Simulation summary

Q: What does PBEsol give for IrBaP [Cmce, orthorhombic]?
A: The D(E) averaged from about 0.4 eV below to about 0.4 eV above E_F is 0.456 states/eV per atom, the shear modulus (VRH average) is 35.12 GPa, the aggregate Young's modulus Y (VRH) is 93.22 GPa, the Poisson's ratio (Hill) is 0.327, the longitudinal wave velocity of the polycrystalline aggregate is 4.063 km s⁻¹ and the polycrystalline transverse sound velocity is 2.058 km s⁻¹.

Q: What does LDA give for the (100) surface of Mg2CdS2Se [Cmc21] (6.2 Å film) (remark: doubtful: it includes the strain energy of another functional's geometry)?
A: The surface energy is 0.7 J/m².